First-principles data

[HSE] an O vacancy with added F near the interface of amorphous HfO2 on amorphous SiO2, 1.2 Å into the amorphous HfO2 from interface 1 (remark: one site in one model; a nearby site is lower; a lower state of another sort isn't counted; a lower structure may be missing; includes a wider rearrangement of the stack; not checked against measurements): binding energy (positive if bound) relative to interstitial F 4.7 Å into the amorphous HfO2, Fermi level at the VBM of amorphous HfO2 = 1.99 eV